r2SCAN gives tetragonal ScTi₂InC in P4/mmm a V_zz(Sc) of -8.36 ×10²¹ V/m², a scandium electric field gradient (EFG) asymmetry parameter of 0.00, a Sc quadrupolar coupling constant C_Q (absolute value) of 44.5 MHz, a highest-frequency Sc NQR line of 9.53 MHz, a V_zz(Ti) of -12.4 ×10²¹ V/m² and a titanium electric field gradient (EFG) asymmetry parameter of 0.16. r²SCAN+rVV10 shifted to the HSE06 gap gives triclinic TaP₄S₄Cl₅ in P-1 a calculated absorption onset energy minus bandgap of 0.12 eV, an absorption threshold for vertical transitions at α = 10 μm⁻¹ of 3.75 eV, a direct absorption coefficient at 589 nm of 0.00 per μm and a theoretical maximum power conversion efficiency of a 0.5 μm thick solar cell from direct absorption of 9.0 %. r2SCAN predicts that rhombohedral Zn₂(BO₃)Br in R-3c has a B quadrupolar coupling constant C_Q (absolute value) of 2.50 MHz, a highest-frequency B NQR line of 1.25 MHz, a V_zz(O) of -6.52 ×10²¹ V/m², an oxygen electric field gradient (EFG) asymmetry parameter of 0.87, an O quadrupolar coupling constant C_Q (absolute value) of 4.03 MHz and a highest-frequency O NQR line of 1.09 MHz. r2SCAN gives monoclinic Ba₄InBi in C2/c a Bi 6s orbital occupancy per atom of 1.9, an occupied Bi 6s band center relative to the Fermi level of -10.41 eV, a Bi 6p orbital occupancy per atom of 4.9 and an occupied Bi 6p band center relative to the Fermi level of -1.98 eV. r2SCAN predicts that monoclinic SrLaPdGe₂ in C2/m has a CIELAB lightness of 71, an a* value of 1, a CIELAB yellow-blue coordinate b* of 2 and a C* value in CIELAB color space of 2. r²SCAN+rVV10 predicts that monoclinic Rb₃Ca₂USe₆ in C2/m has an absolute value of the spin moment μ_S at the U site (SOC included) of 1.22 μ_B. r2SCAN predicts that Ca4Cu2Au5 in P2/m has a reflectance at a wavelength of 450 nm of 50 %, a reflectance at a wavelength of 550 nm of 53 %, a reflectance at a wavelength of 633 nm of 54 % and a reflectance at a wavelength of 650 nm of 54 %. r2SCAN gives orthorhombic Pt₃Ag₇ in Amm2 an atomic volume of 16.6 Å³/atom. r2SCAN gives tetragonal Mg₃PdGa₁₂ in P4/mmm a CIELAB lightness of 94, an a* value of 1, a CIELAB yellow-blue coordinate b* of 1 and a C* value in CIELAB color space of 1. r2SCAN gives orthorhombic WNi₄Ru in Cmmm a W 5d PDOS at E_F (states/eV/W atom) of 0.61, a Ni 3d PDOS at E_F (states/eV/Ni atom) of 0.88 and a Ru 4d PDOS at E_F (states/eV/Ru atom) of 0.94. r2SCAN gives Ba6Rh2PdAg in R3 a V_zz(Pd) of -3.38 ×10²¹ V/m², a palladium electric field gradient (EFG) asymmetry parameter of 0.00, a Pd quadrupolar coupling constant C_Q (absolute value) of 54.0 MHz, a highest-frequency Pd NQR line of 16.2 MHz, a V_zz(Ag) of -4.75 ×10²¹ V/m² and a silver electric field gradient (EFG) asymmetry parameter of 0.00. r2SCAN predicts that monoclinic La₄Ag₂C in C2/m has a B/G of 2.81, a longitudinal wave velocity of 3.15 km/s, a transverse sound velocity of 1.55 km/s, a Debye-averaged speed of sound of 1.74 km/s, a Debye temperature of 170 K and a minimum lattice thermal conductivity of 0.38 W/mK. r2SCAN predicts that monoclinic Tl₃Cu₄USe₆ in P2₁/c has a magnetic moment per atom of 0.00 μ_B/atom. r2SCAN predicts that monoclinic Cu₃Al₁₄S₂₄ in Cm has an average Bader charge of Cu of 0.63 e, an average Bader charge of Al of 2.37 e and an average Bader charge of S of -1.46 e. r²SCAN+rVV10 predicts that stibnite-type BiSbSe₃ has a C44 of 26.9 GPa, a C55 of 19.5 GPa and a C66 of 5.7 GPa. r2SCAN gives tetragonal MgAl₂GeN₄ in I-42m an Al 3p orbital occupancy per atom of 0.9, a band center ε_3p − E_VBM of occupied Al states of -2.89 eV, a Ge 4s orbital occupancy per atom of 0.9, a band center ε_4s − E_VBM of occupied Ge states of -9.52 eV, a Ge 4p orbital occupancy per atom of 1.2 and a band center ε_4p − E_VBM of occupied Ge states of -3.49 eV. r2SCAN predicts that rhombohedral K₂CeTe₃O₁₂ in R-3m has an atomic volume of 16.2 Å³/atom. r2SCAN gives VO(AsO4) in P21/c a shear modulus of elasticity of 42.0 GPa, a Young's modulus of 96.6 GPa, a Poisson's coefficient ν of 0.15, a density ρ of 4.01 g/cm^3, a modulus of hydrostatic compression of 33.4 GPa and a universal anisotropy of 3.0. r2SCAN predicts that triclinic Na₄HfO₄ in P-1 has an electron effective mass m_n* (density of states) of 0.51 m_e, a conduction-band effective DOS at 300 K of 9.2e+18 cm^-3, a splitting between the lowest and second-lowest conduction bands of 1.55 eV, a valence-band hole effective mass of 16 m_e, a valence band DOS mass of 18 m_e and a hole effective density of states (Nv) at 300 K of 1.9e+21 cm^-3. r2SCAN predicts that cubic Li₂ZnSn in Fm-3m has an intraband plasma frequency of 7.14 eV, a Fermi-surface rms average of v_F of 10.9 ×10⁵ m/s and a λ × ρ_0 of 10.8 ×10⁻¹⁶ Ω m². r2SCAN gives triclinic Cu₂Mo₃Se₄ in P-1 an interband ε_2 at 3 eV of 16 and an interband ε_2 at 5 eV of 10. r2SCAN predicts that monoclinic Ca₂GeSi₂ in C2/m has a C46 of 3.1 GPa. r²SCAN + SOC predicts that monoclinic TlBa₂BiO₆ in C2/m has a spin splitting of the valence band of 0.00 meV, an α (VB spin splitting) of 0.00 eV Å, a conduction-band spin splitting Δ_c of 0.00 meV and a spin-splitting coefficient α for conduction electrons of 0.00 eV Å. r2SCAN gives tetragonal Ca₂Pt₃AgSi₄ in P-4m2 an interband ε_2 at 3 eV of 6.1 and an interband ε_2 at 5 eV of 6.7.